wurtzite aluminium nitride (P63mc), Y_Al-H_i complex, ground-state configuration in each charge state by DFT-HSE06 (remark: not checked against measurements) → relaxation volume for q = +1, EF at the VBM 14.0 Å3, defect relaxation volume in charge state +1 at EF = E_CBM 21.0 Å3, dΔE_f/dε for (001) in-plane biaxial strain (positive in tension), q = +1, εF = 0 at the VBM -221 meV/%, strain sensitivity of the defect formation energy under [100] uniaxial tensile stress, signed minimum over orientations (q = +1, Fermi level at VBM) -80 meV/%, formation energy change per unit tensile strain under [100] uniaxial stress, highest value over orientations, q = +1, EF at the valence band maximum -75 meV/%
nickel monoaluminide (NiAl) (Pm-3m), point defect Cu_Ni by DFT-r2SCAN → point-defect relaxation volume from a 216-site supercell calculation 2.0 Å3, separation between the defect atom and its nearest Al neighbour 2.51 Å, Bader charge of the Cu defect atom -1.46 e
beta-Ga2O3 (C2/m), Sr on Ga's site, in its lowest form at each charge by DFT-r2SCAN (remark: not checked against measurements) → relaxation volume for q = -1, EF at the VBM 18.1 Å3, defect relaxation volume in charge state -1 at EF = E_CBM 10.9 Å3, dΔE_f/dε for (001) in-plane biaxial strain (positive in tension), q = -1, εF = 0 at the VBM -331 meV/%, strain sensitivity of the charged-state formation energy at the VBM, q = -1, uniaxial tensile stress along [100], signed per unit tensile strain -67 meV/%
InGaZnO4 (P2/m), Si on Ga's site next to a vacancy of O, with its cations ordered, in its lowest form at each charge by DD-r2SCAN (remark: not checked against measurements) → relaxation volume for q = +1, EF at the VBM -7.6 Å3, defect relaxation volume in charge state +1 at EF = E_CBM -3.9 Å3, dΔE_f/dε for (001) in-plane biaxial strain (positive in tension), q = +1, εF = 0 at the VBM 281 meV/%, strain sensitivity of the charged-state formation energy at the VBM, q = +1, uniaxial tensile stress along [100], signed per unit tensile strain 72 meV/%
monoclinic ZrO2 (P21/c), interstitial N, in its lowest form at each charge by DD-r2SCAN (remark: not checked against measurements) → relaxation volume for q = +2, EF at the VBM 3.5 Å3, defect relaxation volume in charge state +2 at EF = E_CBM 4.1 Å3
diamond (carbon), B_C-B_C complex, ground-state configuration in each charge state by DFT-HSE06 (remark: the pair may not be bound) → relaxation volume for q = -2, EF at the VBM 3.8 Å3, defect relaxation volume in charge state -2 at EF = E_CBM 2.1 Å3, dΔE_f/dε for (001) in-plane biaxial strain (positive in tension), q = -2, εF = 0 at the VBM -197 meV/%, strain sensitivity of the defect formation energy under [110] uniaxial tensile stress, signed minimum over orientations (q = -2, Fermi level at VBM) -99 meV/%, formation energy change per unit tensile strain under [110] uniaxial stress, highest value over orientations, q = -2, EF at the valence band maximum -97 meV/%
zinc-blende gallium(III) phosphide, point defect Si_Ga, ground-state configuration in each charge state by DD-r2SCAN (remark: not checked against measurements) → relaxation volume for q = +1, EF at the VBM -2.8 Å3, defect relaxation volume in charge state +1 at EF = E_CBM -5.7 Å3, dΔE_f/dε for (001) in-plane biaxial strain (positive in tension), q = +1, εF = 0 at the VBM 18 meV/%, strain sensitivity of the charged-state formation energy at the VBM, q = +1, uniaxial tensile stress along [110], signed per unit tensile strain 9 meV/%
rhodium aluminide (RhAl) (Pm-3m), F bound to the Rh vacancy, F coordinated by 2 Al by DFT-r2SCAN (remark: rough, from a coarse k-mesh) → relaxation volume ΔV_rel 0.5 Å3
rutile GeO2 (P42/mnm), Y on Ge's site, in its lowest form at each charge by DFT-HSE06 (remark: not checked against measurements) → relaxation volume of the defect with charge 0 16.7 Å3
diamond cubic elemental silicon (Fd-3m), point defect Cd_i, ground-state configuration in each charge state by DFT-r2SCAN → relaxation volume for q = +2, EF at the VBM 19.6 Å3, defect relaxation volume in charge state +2 at EF = E_CBM 14.0 Å3, dΔE_f/dε for (001) in-plane biaxial strain (positive in tension), q = +2, εF = 0 at the VBM -150 meV/%, strain sensitivity of the charged-state formation energy at the VBM, q = +2, uniaxial tensile stress along [110], signed per unit tensile strain -70 meV/%
monoclinic hafnium dioxide (P21/c), point defect Cu_i, ground-state configuration in each charge state by DFT-HSE06 (remark: not checked against measurements) → relaxation volume for q = -1, EF at the VBM 10.6 Å3, defect relaxation volume in charge state -1 at EF = E_CBM 10.6 Å3, dΔE_f/dε for (001) in-plane biaxial strain (positive in tension), q = -1, εF = 0 at the VBM -215 meV/%, strain sensitivity of the charged-state formation energy at the VBM, q = -1, uniaxial tensile stress along [100], signed per unit tensile strain -135 meV/%
Al2Lu (Fd-3m), point defect Cl_Lu by DFT-r2SCAN → point-defect relaxation volume from a 192-site supercell calculation 4.5 Å3, separation between the defect atom and its nearest Lu neighbour 3.02 Å, Bader charge of the Cl defect atom -0.87 e